DFT results

Q: What does r2SCAN meta-GGA give for a (100) thin film of B2IrNi3 (about 11 Å thick ({111} on the underlying cubic axes))?
A: The density of states within about 0.2 eV of the Fermi level is 0.485 states/eV per atom.

Q: What does HSE06 hybrid DFT give for ScTe2 [Immm, No. 71]?
A: The density of states within about 0.2 eV of the Fermi level is 0.263 states/eV per atom.

Task: estimate the r2SCAN meta-GGA result for a (110) slab of MnRuSnTi [F-43m, No. 216] (4.3 Å film) (remark: doubtful).
Answer: density of states within about 0.2 eV of the Fermi level 0.566 states/eV per atom, spin polarisation near the Fermi level -6.64 % and largest spin moment on one atom 3.502 μB

Task: estimate the r²SCAN+SOC result for a (10-10) slab of Ca6GePd2 [P-62m, No. 189] (13.4 Å film).
Answer: density of states within about 0.2 eV of the Fermi level 0.732 states/eV per atom

Q: What does DFT (PBEsol) give for a (100) slab of Ni7Si3 [C2/m, No. 12] (11.9 Å film)?
A: The density of states within about 0.2 eV of the Fermi level is 0.471 states/eV per atom.

Q: What does HSEsol give for Au6SiSr [R-3m, No. 166]?
A: The density of states within about 0.2 eV of the Fermi level is 0.295 states/eV per atom.

Q: What does HSE06 hybrid DFT give for CoCuSn4 [P4/mmm, No. 123]?
A: The density of states within about 0.2 eV of the Fermi level is 0.310 states/eV per atom.

Task: estimate the r2SCAN meta-GGA result for a (110) slab of Co4NiRu [Amm2, No. 38] (5.3 Å film).
Answer: density of states within about 0.2 eV of the Fermi level 0.870 states/eV per atom, spin polarisation near the Fermi level -52.78 % and largest spin moment on one atom 2.172 μB

Task: estimate the DFT-LDA result for the (110) surface of SrCaAuAl [Amm2] (10.9 Å film).
Answer: density of states within about 0.2 eV of the Fermi level 0.797 states/eV per atom

Q: What does r2SCAN meta-GGA give for a (100) slab of D022 MoNi3 (3.5 Å film)?
A: The density of states within about 0.2 eV of the Fermi level is 1.530 states/eV per atom.

Task: estimate the PBEsol+SOC result for a (001) thin film of AlGaSc (about 8 Å thick (on the ordered crystal's own axes), with Ge for the outermost Ga) (remark: doubtful).
Answer: density of states within about 0.2 eV of the Fermi level 0.668 states/eV per atom

Task: estimate the HISS result for OSc2Sn2Ti2 [I4/mmm, No. 139].
Answer: density of states within about 0.2 eV of the Fermi level 0.813 states/eV per atom

Task: estimate the HSE06 hybrid DFT result for the (010) surface of Sr2ZnGa2 [C2/m] (7.1 Å film).
Answer: density of states within about 0.2 eV of the Fermi level 0.505 states/eV per atom

Task: estimate the DFT (PBEsol) result for the (010) surface of Y6Au5Sn [Cmmm] (7.6 Å film).
Answer: density of states within about 0.2 eV of the Fermi level 0.771 states/eV per atom

Q: What does DFT (PBEsol) give for a (010) slab of MoPt2-type Pt2W (7.9 Å film)?
A: The density of states within about 0.2 eV of the Fermi level is 0.920 states/eV per atom.

Task: estimate the vdW-DF-C09 result for Ti2TaRh3 [P4/mmm].
Answer: density of states within about 0.2 eV of the Fermi level 0.985 states/eV per atom

Q: What does optB88-vdW give for the (100) surface of HfRuPdGa [I-4m2] (10.5 Å film)?
A: The density of states within about 0.2 eV of the Fermi level is 0.541 states/eV per atom.

Task: estimate the r2SCAN meta-GGA result for a (110) slab of AgMnZn [P4/nmm, No. 129] (7.9 Å film).
Answer: density of states within about 0.2 eV of the Fermi level 0.780 states/eV per atom

Task: estimate the HSE06 hybrid DFT result for a (010) slab of La3RuSn [P2_1/m, No. 11] (3.6 Å film).
Answer: density of states within about 0.2 eV of the Fermi level 1.043 states/eV per atom

Q: What does HSE06 hybrid DFT give for a (10-10) slab of CrNTa [P31m, No. 157] (4.4 Å film)?
A: The density of states within about 0.2 eV of the Fermi level is 0.197 states/eV per atom, the spin polarisation near the Fermi level is 47.20 % and the largest spin moment on one atom is 2.781 μB.

Task: estimate the MS-B86bl result for the (100) surface of SrPd2Sb2 [P4/nmm] (9.3 Å film).
Answer: density of states within about 0.2 eV of the Fermi level 0.448 states/eV per atom

Q: What does r²SCAN+rVV10 give for the (100) surface of FeCo5Ni2 [I4/mmm] (3.5 Å film)?
A: The density of states within about 0.2 eV of the Fermi level is 0.832 states/eV per atom and the largest spin moment on one atom is 3.221 μB.

Task: estimate the WC result for the (11-20) surface of Ti3AsSe3 [P63/m] (9.8 Å film).
Answer: density of states within about 0.2 eV of the Fermi level 0.628 states/eV per atom

Task: estimate the DFT (PBEsol) result for a (001) slab of Ag4Pt7 [C2/m, No. 12] (13.4 Å film).
Answer: density of states within about 0.2 eV of the Fermi level 0.869 states/eV per atom